BLYP run on cubic Ta2VMo (Fm-3m) finished: compression modulus = 200 GPa
PET-OMat-S (machine-learned potential) run on tetragonal Ta2WMo2 (I4mm) finished: compression modulus = 238 GPa
DFT-PBEsol run on orthorhombic Cs2MgIBr3 (Immm) finished: compression modulus = 16 GPa
PET-OMAD-S (machine-learned potential) run on monoclinic YSi (P2_1/m) finished: compression modulus = 88 GPa
B3LYP run on trigonal SrInO6I (P312) finished: compression modulus = 85 GPa
PET-OMat-S (machine-learned potential) run on tetragonal HfTaInAl (P4mm) finished: compression modulus = 119 GPa
DFT-PBEsol run on tetragonal Sc4Ti4Si3Ge (I4mm) finished: compression modulus = 107 GPa
DFT (LDA) run on orthorhombic Al3P2As (Pmn2_1) finished: compression modulus = 85 GPa
PET-OMat-S (machine-learned potential) run on tetragonal MoRuSi (I4mm) finished: compression modulus = 242 GPa
PET-OMat-S (machine-learned potential) run on rhombohedral GaAl4N2As3 (R3m) finished: compression modulus = 85 GPa
DFT-PBEsol run on RbAlCl6 (P1) finished: compression modulus = 5 GPa
PBE0 run on rhombohedral MgYInSiO6 (R3) finished: compression modulus = 148 GPa
DFT-PBEsol run on rhombohedral MgIn2GeO6 (R-3) finished: compression modulus = 137 GPa
MACE-MPA-0 (machine-learned potential) run on orthorhombic La4Cu2AuGe (Pmm2) finished: compression modulus = 45 GPa
PET-MAD-S 1.6 (machine-learned potential) run on RbIrS2 (P-3m1) finished: compression modulus = 70 GPa
MACE-MPA-0 (machine-learned potential) run on tetragonal Sc2NiGa (P4/mmm) finished: compression modulus = 84 GPa
PET-MAD-S 1.6 (machine-learned potential) run on orthorhombic LaYPtZn (Amm2) finished: compression modulus = 65 GPa
SG4 run on cubic NaCa4B3N6 (Im-3m) finished: compression modulus = 88 GPa
DFT-PBEsol run on monoclinic Li3AlGa2O6 (C2/m) finished: compression modulus = 137 GPa
DFT-r2SCAN run on Sn6GeSi3 (R3m) finished: compression modulus = 54 GPa
MACE-MPA-0 (machine-learned potential) run on RuPt4 (I4/m) finished: compression modulus = 276 GPa
DFT-PBEsol run on rhombohedral Hg3Mg4Se7 (R3) finished: compression modulus = 49 GPa
DFT-PBEsol run on BaMgCO3F2 (P63/m) finished: compression modulus = 67 GPa
PET-OMat-S (machine-learned potential) run on tetragonal Ir5Cd (P4/mmm) finished: compression modulus = 250 GPa